When a dilute N impurity in Mo2Ti2C3 [No. 12] is calculated with r²SCAN, the heat of solution of N on C's site is -2.25 eV, the heat of solution of N on C's site at saturation is 0.43 eV and the change of volume by one atom of N on C's site is -1.4 Å³.
When a dilute N impurity in scandium monocarbide [No. 62] is calculated with r²SCAN, the heat of solution of N on C's site is -1.78 eV, the heat of solution of N on C's site at saturation is 1.68 eV and the change of volume by one atom of N on C's site is -2.3 Å³.
When a dilute N impurity in AlNb4C2 [No. 63] is calculated with r²SCAN, the heat of solution of N on C's site is -2.26 eV, the heat of solution of N on C's site at saturation is 0.37 eV and the change of volume by one atom of N on C's site is -1.3 Å³.